{"compound": "gaseous BH2(NCO)⁺", "system": "doublet, cation of: (isocyanato)borane", "method": "ωB97X-D3(BJ)", "B–H interatomic distance (central atom to ligand) [Å]": 1.218, "interatomic distance d(B-N) [Å]": 1.353, "θ(H–B–H) [deg]": 116, "θ_H-B-N [deg]": 122}
{"compound": "reaction intermediate on the gas-phase addition pathway from MoOCl4 and BH3 to MoH(BH2O)Cl4", "system": "singlet, both breaking and forming bonds present", "method": "ωB97X-D3(BJ)", "r_B–H (bond cleaved in the reaction) [Å]": 1.33, "Mayer bond order of the reaction's scissile B–H bond": 0.55, "Mo–H separation for the bond created by the reaction [Å]": 1.90, "Mayer bond order for the molybdenum–hydrogen bond established in the course of the reaction": 0.40, "B–O separation for the bond created by the reaction [Å]": 1.51, "Mayer bond order for the boron–oxygen bond established in the course of the reaction": 0.68}
{"compound": "gaseous BH2(vinyl)", "system": "name: vinylborane", "method": "ωB97X-D3(BJ)", "B–H interatomic distance (central atom to ligand) [Å]": 1.199, "B–C interatomic distance (central atom to ligand) [Å]": 1.542, "minimum C-B-H angle [deg]": 119, "widest angle at boron between B–C and B–H bonds [deg]": 122, "θ(H–B–H) [deg]": 119}
{"compound": "gaseous BH(OMe)2⁺", "system": "doublet, cation of: dimethoxyborane", "method": "ωB97X-D3(BJ)", "B–H interatomic distance (central atom to ligand) [Å]": 1.187, "center-to-ligand d_min(B–O) [Å]": 1.306, "longest B(center)–O(ligand) distance [Å]": 1.481, "minimum H-B-O angle [deg]": 113, "widest angle at boron between B–H and B–O bonds [deg]": 133, "θ(O–B–O) [deg]": 113}
{"compound": "gaseous BH2(OtBu)⁺", "system": "doublet, cation of: (tert-butoxy)borane", "method": "ωB97X-D3(BJ)", "B–H interatomic distance (central atom to ligand) [Å]": 1.222, "interatomic distance d(B-O) [Å]": 1.286, "θ(H–B–H) [deg]": 117, "minimum H-B-O angle [deg]": 121, "widest angle at boron between B–H and B–O bonds [deg]": 122}
{"compound": "reaction intermediate on the gas-phase addition pathway from MoOF4 and BH3 to MoH(BH2O)F4", "system": "singlet, both breaking and forming bonds present", "method": "ωB97X-D3(BJ)", "r_B–H (bond cleaved in the reaction) [Å]": 1.31, "Mayer bond order of the reaction's scissile B–H bond": 0.56, "Mo–H separation for the bond created by the reaction [Å]": 1.93, "Mayer bond order for the molybdenum–hydrogen bond established in the course of the reaction": 0.41, "B–O separation for the bond created by the reaction [Å]": 1.54, "Mayer bond order for the boron–oxygen bond established in the course of the reaction": 0.65}
{"compound": "gaseous BH(NH2)⁺", "system": "singlet, cation of: amidohydridoboron", "method": "ωB97X-D3(BJ)", "B–H interatomic distance (central atom to ligand) [Å]": 1.173, "interatomic distance d(B-N) [Å]": 1.315, "θ_H-B-N [deg]": 180}
{"compound": "gaseous BH(NEtMe)⁻", "system": "singlet, anion of: (ethylmethylamido)hydridoboron", "method": "ωB97X-D3(BJ)", "remark": "the ion is at best metastable", "B–H interatomic distance (central atom to ligand) [Å]": 1.246, "interatomic distance d(B-N) [Å]": 1.438, "θ_H-B-N [deg]": 106}
{"compound": "gaseous BH2(AsH3)⁺", "system": "singlet, cation of: (arsine)dihydridoboron", "method": "ωB97X-D3(BJ)", "B–H interatomic distance (central atom to ligand) [Å]": 1.182, "interatomic distance d(B-As) [Å]": 2.063, "θ_As-B-H [deg]": 116, "θ(H–B–H) [deg]": 128}
{"compound": "gaseous BH2(NMe3)", "system": "name: dihydrido(trimethylamine)boron", "method": "ωB97X-D3(BJ)", "B–H interatomic distance (central atom to ligand) [Å]": 1.206, "interatomic distance d(B-N) [Å]": 1.615, "θ(H–B–H) [deg]": 123, "θ_H-B-N [deg]": 110}
{"compound": "gaseous BHI⁻", "system": "singlet, anion of: hydridoiodoboron", "method": "ωB97X-D3(BJ)", "interatomic distance d(B-H) [Å]": 1.237, "interatomic distance d(B-I) [Å]": 2.377, "θ_H-B-I [deg]": 94}
{"compound": "gaseous BHF⁺", "system": "singlet, cation of: fluorohydridoboron", "method": "ωB97X-D3(BJ)", "interatomic distance d(B-H) [Å]": 1.180, "interatomic distance d(B-F) [Å]": 1.218, "θ_F-B-H [deg]": 180}
{"compound": "gaseous BH3(PH3)", "system": "name: trihydrido(phosphine)boron", "method": "ωB97X-D3(BJ)", "B–H interatomic distance (central atom to ligand) [Å]": 1.210, "interatomic distance d(B-P) [Å]": 1.923, "θ(H–B–H) [deg]": 114, "θ_H-B-P [deg]": 104}
{"compound": "gaseous BH3", "method": "PBE0-D3(BJ)", "boron-hydrogen bond length [Å]": 1.19}
{"compound": "gaseous BH3(NHMe2)", "method": "PBE0-D3(BJ)", "interatomic distance between the central boron atom and the hydrogen atom of the ligand [Å]": 1.215, "interatomic distance between the central boron atom and the nitrogen atom of the ligand [Å]": 1.623, "IAO atomic charge at the B centre [e]": -0.42, "QTAIM charge on the central B [e]": 1.84}
{"compound": "gaseous [BH2(NEtMe)]2", "method": "PBE0-D3(BJ)", "interatomic distance between the central boron atom and the hydrogen atom of the ligand [Å]": 1.207, "interatomic distance between the central boron atom and the nitrogen atom of the ligand [Å]": 1.596, "IAO atomic charge at the B centre [e]": -0.11, "QTAIM charge on the central B [e]": 1.97, "spacing between the two central atoms [Å]": 2.172}
{"compound": "saddle point for the gas-phase SiHCl3 + BCl3 → SiCl4 + BHCl2 ligand-exchange reaction", "system": "singlet reaction channel", "method": "ωB97X-D3(BJ)", "r_B–H (forming bond) [Å]": 1.31, "B–H Mayer bond order (forming bond)": 0.46}
{"compound": "gaseous BH(OH)2", "system": "name: dihydroxyborane", "method": "ωB97X-D3(BJ)", "B–H interatomic distance (central atom to ligand) [Å]": 1.198, "center-to-ligand d_min(B–O) [Å]": 1.360, "longest B(center)–O(ligand) distance [Å]": 1.370, "minimum H-B-O angle [deg]": 119, "widest angle at boron between B–H and B–O bonds [deg]": 122, "θ(O–B–O) [deg]": 119}
{"compound": "gaseous BH3(CO)", "system": "name: carbonyltrihydridoboron", "method": "ωB97X-D3(BJ)", "B–H interatomic distance (central atom to ligand) [Å]": 1.208, "interatomic distance d(B-C) [Å]": 1.540, "θ_C-B-H [deg]": 104, "θ(H–B–H) [deg]": 114}
{"compound": "gaseous BH2(OH)", "system": "name: hydroxyborane", "method": "ωB97X-D3(BJ)", "B–H interatomic distance (central atom to ligand) [Å]": 1.196, "interatomic distance d(B-O) [Å]": 1.355, "θ(H–B–H) [deg]": 123, "minimum H-B-O angle [deg]": 117, "widest angle at boron between B–H and B–O bonds [deg]": 120}
{"compound": "gaseous BH2(iPr)", "system": "name: isopropylborane", "method": "ωB97X-D3(BJ)", "B–H interatomic distance (central atom to ligand) [Å]": 1.203, "B–C interatomic distance (central atom to ligand) [Å]": 1.558, "θ_C-B-H [deg]": 121, "θ(H–B–H) [deg]": 118}
{"compound": "gaseous BH2Ph⁻", "system": "doublet, anion of: phenylborane", "method": "ωB97X-D3(BJ)", "B–H interatomic distance (central atom to ligand) [Å]": 1.219, "B–C interatomic distance (central atom to ligand) [Å]": 1.513, "θ_C-B-H [deg]": 121, "θ(H–B–H) [deg]": 118}
{"compound": "gaseous BH3(NCMe)⁻", "system": "doublet, anion of: (acetonitrile)trihydridoboron", "method": "ωB97X-D3(BJ)", "B–H interatomic distance (central atom to ligand) [Å]": 1.232, "interatomic distance d(B-N) [Å]": 1.561, "min ∠H-B-H [deg]": 109, "largest H–B–H bond angle [deg]": 110, "minimum H-B-N angle [deg]": 108, "widest angle at boron between B–H and B–N bonds [deg]": 110}
{"compound": "gaseous BHMeCl⁺", "system": "doublet, cation of: chloro(methyl)borane", "method": "ωB97X-D3(BJ)", "B–H interatomic distance (central atom to ligand) [Å]": 1.228, "interatomic distance d(B-C) [Å]": 1.667, "interatomic distance d(B-Cl) [Å]": 1.642, "θ_C-B-Cl [deg]": 132, "θ_C-B-H [deg]": 97, "θ_Cl-B-H [deg]": 131}
{"compound": "gaseous BH2(NH2)⁺", "system": "doublet, cation of: aminoborane", "method": "ωB97X-D3(BJ)", "B–H interatomic distance (central atom to ligand) [Å]": 1.200, "interatomic distance d(B-N) [Å]": 1.451, "θ(H–B–H) [deg]": 124, "θ_H-B-N [deg]": 118}
{"compound": "gaseous BH2(OiPr)", "method": "PBE0-D3(BJ)", "interatomic distance between the central boron atom and the hydrogen atom of the ligand [Å]": 1.196, "interatomic distance between the central boron atom and the oxygen atom of the ligand [Å]": 1.337, "IAO atomic charge at the B centre [e]": 0.14, "QTAIM charge on the central B [e]": 2.05}
{"compound": "gaseous BH2(NEtMe)", "method": "PBE0-D3(BJ)", "interatomic distance between the central boron atom and the hydrogen atom of the ligand [Å]": 1.197, "interatomic distance between the central boron atom and the nitrogen atom of the ligand [Å]": 1.384, "IAO atomic charge at the B centre [e]": -0.04, "QTAIM charge on the central B [e]": 1.97}
{"compound": "gaseous BH2(SiH3)", "method": "PBE0-D3(BJ)", "interatomic distance between the central boron atom and the hydrogen atom of the ligand [Å]": 1.195, "interatomic distance between the central boron atom and the silicon atom of the ligand [Å]": 2.008, "IAO atomic charge at the B centre [e]": -0.21, "QTAIM charge on the central B [e]": 0.67}
{"compound": "the product complex of the gas-phase ligand exchange MoH2Cp2 + BCl3 → MoHCp2Cl + BHCl2", "system": "singlet", "method": "ωB97X-D3(BJ)", "B–H separation for the bond created by the reaction [Å]": 1.19, "Mayer bond order for the boron–hydrogen bond established in the course of the reaction": 0.96}
{"compound": "gaseous BH", "system": "name: boron monohydride", "method": "ωB97X-D3(BJ)", "interatomic distance d(B-H) [Å]": 1.237}
{"compound": "gaseous BH2⁻", "system": "triplet, anion of: boron dihydride", "method": "ωB97X-D3(BJ)", "remark": "a ground state's spin is unsure", "B–H interatomic distance (central atom to ligand) [Å]": 1.207, "θ(H–B–H) [deg]": 129}
{"compound": "gaseous BH2(NEtMe)⁺", "system": "doublet, cation of: (ethylmethylamino)borane", "method": "ωB97X-D3(BJ)", "B–H interatomic distance (central atom to ligand) [Å]": 1.190, "interatomic distance d(B-N) [Å]": 1.481, "θ(H–B–H) [deg]": 126, "θ_H-B-N [deg]": 117}